Task: estimate the r²SCAN+rVV10 with HSE06 band edges result for Pbca HfO₂(010) on top of P-3m1 La₂O₃(01-11).
Answer: barrier height for holes going from HfO₂ to La₂O₃ -0.895 eV and barrier height for electrons going from La₂O₃ to HfO₂ -0.159 eV

Q: What does r²SCAN+rVV10 with HSE06 band edges give for Fm-3m Xe(111) on top of Fd-3m Ge(111), fit 3?
A: The barrier height for holes going from Xe to Ge is -3.36 eV and the barrier height for electrons going from Ge to Xe is 2.94 eV.

Q: What does r²SCAN+rVV10 with HSE06 band edges give for P2₁ HfZrO₄(001) [ferroelectric hafnia (100)] on top of P2₁/c TaON(100), fit 2?
A: The barrier height for holes going from HfZrO₄ to TaON is -1.03 eV and the barrier height for electrons going from TaON to HfZrO₄ is 1.61 eV.

Task: estimate the r²SCAN+rVV10 with HSE06 band edges result for Pnma GdGaO₃(110) on top of P6₃mc ZnO(10-10) (remark: 4f levels left out).
Answer: barrier height for holes going from GdGaO₃ to ZnO -0.794 eV and barrier height for electrons going from ZnO to GdGaO₃ 2.51 eV

Task: estimate the r²SCAN+rVV10 with HSE06 band edges result for R-3c Ga₂O₃(10-11) on top of F-43m SiC(110).
Answer: barrier height for holes going from Ga₂O₃ to SiC -2.76 eV and barrier height for electrons going from SiC to Ga₂O₃ -0.353 eV
In experiments on the interface of SiC with Ga2O3 (amorphous), the valence band offset is 2.8 eV (SiC's edge is the higher, amorphous Ga2O3 with 6H-SiC, by PVD, XPS Kraut method) and the conduction band offset is 0.89 eV (SiC's edge is the higher, amorphous Ga2O3 with 6H-SiC, by PVD, XPS Kraut method).

Q: What does r²SCAN+rVV10 with HSE06 band edges give for P3₁21 AlPO₄(10-10) on top of Pna2₁ ZnSiN₂(010)?
A: The barrier height for holes going from AlPO₄ to ZnSiN₂ is -3.62 eV and the barrier height for electrons going from ZnSiN₂ to AlPO₄ is -0.654 eV.

Q: What does r²SCAN+rVV10 with HSE06 band edges give for P6₃/mmc MoS₂(0001) on top of F-43m InAs(111)A?
A: The barrier height for holes going from MoS₂ to InAs is -0.933 eV and the barrier height for electrons going from InAs to MoS₂ is 0.222 eV.

Q: What does r²SCAN+rVV10 with HSE06 band edges give for R-3m NaHoS₂(10-14) on top of Fd-3m ZnAl₂O₄(100) (remark: 4f levels left out)?
A: The barrier height for holes going from NaHoS₂ to ZnAl₂O₄ is 1.44 eV and the barrier height for electrons going from ZnAl₂O₄ to NaHoS₂ is -1.49 eV.

Q: What does r²SCAN+rVV10 with HSE06 band edges give for R-3m RbHoS₂(0001) on top of Pnma BaCu₂Se₂(101) (remark: 4f levels left out)?
A: The barrier height for holes going from RbHoS₂ to BaCu₂Se₂ is -1.06 eV and the barrier height for electrons going from BaCu₂Se₂ to RbHoS₂ is 0.409 eV.

Task: estimate the r²SCAN+rVV10 with HSE06 band edges result for R-3m B₆P(0001) on top of P6₃/mmc MoSe₂(0001).
Answer: barrier height for holes going from B₆P to MoSe₂ -1.25 eV and barrier height for electrons going from MoSe₂ to B₆P 0.550 eV

Q: What does r²SCAN+rVV10 with HSE06 band edges give for Pbca ZnSb(010) on top of Pnnm OsAs₂(001)?
A: The barrier height for holes going from ZnSb to OsAs₂ is 0.375 eV.

Q: What does r²SCAN+rVV10 with HSE06 band edges give for P-3m1 CaMg₂Sb₂(0001) on top of P4mm BaTiO₃(100)?
A: The barrier height for holes going from CaMg₂Sb₂ to BaTiO₃ is 3.38 eV and the barrier height for electrons going from BaTiO₃ to CaMg₂Sb₂ is 1.27 eV.

Task: estimate the r²SCAN+rVV10 with HSE06 band edges result for I-42d ZnSnP₂(110) on top of P-43m Cu₃NbSe₄(110).
Answer: barrier height for holes going from ZnSnP₂ to Cu₃NbSe₄ 0.0272 eV and barrier height for electrons going from Cu₃NbSe₄ to ZnSnP₂ -0.404 eV

Q: What does r²SCAN+rVV10 with HSE06 band edges give for P4₁2₁2 MgAs₄(101) on top of Fd-3m Ge(100), fit 2?
A: The barrier height for holes going from MgAs₄ to Ge is -0.906 eV and the barrier height for electrons going from Ge to MgAs₄ is -0.174 eV.

Task: estimate the r²SCAN+rVV10 with HSE06 band edges result for Pm-3m SrZrO₃(110) on top of Pm-3m BaSnO₃(110), fit 3.
Answer: barrier height for holes going from SrZrO₃ to BaSnO₃ 0.268 eV and barrier height for electrons going from BaSnO₃ to SrZrO₃ 2.53 eV

Q: What does r²SCAN+rVV10 with HSE06 band edges give for F-43m InP(100) on top of F-43m GaAs(100), fit 2?
A: The barrier height for holes going from InP to GaAs is -0.443 eV and the barrier height for electrons going from GaAs to InP is -0.367 eV.
Experimentally, the interface of InP with GaAs has a conduction band offset of 0.43 eV (in size).

Q: What does r²SCAN+rVV10 with HSE06 band edges give for P-4m2 InGaP₂(001) [zincblende (100)] on top of I4/mcm AgAuF₄(100)?
A: The barrier height for holes going from InGaP₂ to AgAuF₄ is 1.59 eV and the barrier height for electrons going from AgAuF₄ to InGaP₂ is 1.07 eV.

Q: What does r²SCAN+rVV10 with HSE06 band edges give for R-3 ZnPtF₆(01-12) on top of P6₃/mmc BaNiO₃(10-10)?
A: The barrier height for holes going from ZnPtF₆ to BaNiO₃ is -2.32 eV and the barrier height for electrons going from BaNiO₃ to ZnPtF₆ is -1.25 eV.

Q: What does r²SCAN+rVV10 with HSE06 band edges give for Pn-3m Cu₂O(110) on top of Fm-3m SrF₂(110)?
A: The barrier height for holes going from Cu₂O to SrF₂ is 5.20 eV and the barrier height for electrons going from SrF₂ to Cu₂O is -1.92 eV.

Q: What does r²SCAN+rVV10 with HSE06 band edges give for R3m RbIO₃(11-20) on top of P6₃/mmc WSe₂(0001)?
A: The barrier height for holes going from RbIO₃ to WSe₂ is -1.28 eV and the barrier height for electrons going from WSe₂ to RbIO₃ is 0.896 eV.

Q: What does r²SCAN+rVV10 with HSE06 band edges give for P6₃/mmc WSe₂(0001) on top of P-3m1 HfS₂(0001)?
A: The barrier height for holes going from WSe₂ to HfS₂ is 1.72 eV and the barrier height for electrons going from HfS₂ to WSe₂ is 1.29 eV.

Task: estimate the r²SCAN+rVV10 with HSE06 band edges result for Fm-3m CaF₂(110) on top of P-43m Cu₃TaSe₄(110).
Answer: barrier height for holes going from CaF₂ to Cu₃TaSe₄ -4.17 eV and barrier height for electrons going from Cu₃TaSe₄ to CaF₂ 2.93 eV

Q: What does r²SCAN+rVV10 with HSE06 band edges give for F-43m ZnTe(100) on top of Pm-3m BaZrO₃(100), fit 2?
A: The barrier height for holes going from ZnTe to BaZrO₃ is 2.38 eV and the barrier height for electrons going from BaZrO₃ to ZnTe is -0.263 eV.

Task: estimate the r²SCAN+rVV10 with HSE06 band edges result for Pnma Ca₂GeO₄(100) on top of P4₂/mnm TiO₂(101).
Answer: barrier height for holes going from Ca₂GeO₄ to TiO₂ -0.759 eV and barrier height for electrons going from TiO₂ to Ca₂GeO₄ 1.32 eV

Q: What does r²SCAN+rVV10 with HSE06 band edges give for P42/nmc Zn3P2(100) on Fd-3m Si(100), fit 2?
A: The barrier height for holes going from Zn₃P₂ to Si is 0.231 eV and the barrier height for electrons going from Si to Zn₃P₂ is 0.286 eV.

Q: What does r²SCAN+rVV10 with HSE06 band edges give for F-43m InAs(111)A on top of Fm-3m Na₂Se(111), fit 2?
A: The barrier height for holes going from InAs to Na₂Se is 1.98 eV and the barrier height for electrons going from Na₂Se to InAs is -0.673 eV.

Q: What does r²SCAN+rVV10 with HSE06 band edges give for Fm-3m Li₂S(111) on top of Fm-3m K₂O(111)?
A: The barrier height for holes going from Li₂S to K₂O is -1.11 eV and the barrier height for electrons going from K₂O to Li₂S is -0.00147 eV.

Q: What does r²SCAN+rVV10 with HSE06 band edges give for Pm-3m KMnF₃(110) on top of P-43m Cu₃TaSe₄(110)?
A: The barrier height for holes going from KMnF₃ to Cu₃TaSe₄ is -1.39 eV and the barrier height for electrons going from Cu₃TaSe₄ to KMnF₃ is 1.29 eV.

Task: estimate the r²SCAN+rVV10 with HSE06 band edges result for Fm-3m LiH(100) on top of P6₃/mmc WSe₂(0001).
Answer: barrier height for holes going from LiH to WSe₂ -0.213 eV and barrier height for electrons going from WSe₂ to LiH 2.34 eV

Q: What does r²SCAN+rVV10 with HSE06 band edges give for P6₃mc PbI₂(0001) [4H polytype] on top of F-43m GaAs(111)A, fit 3?
A: The barrier height for holes going from PbI₂ to GaAs is -2.08 eV and the barrier height for electrons going from GaAs to PbI₂ is -1.18 eV.

Task: estimate the r²SCAN+rVV10 with HSE06 band edges result for Cmcm InI(010) on top of P6₃/mmc BN(0001), fit 2.
Answer: barrier height for holes going from InI to BN 2.17 eV and barrier height for electrons going from BN to InI -1.93 eV

Task: estimate the r²SCAN+rVV10 with HSE06 band edges result for Fm-3m LiBr(100) on top of Fm-3m LiF(100).
Answer: barrier height for holes going from LiBr to LiF 3.47 eV and barrier height for electrons going from LiF to LiBr -2.24 eV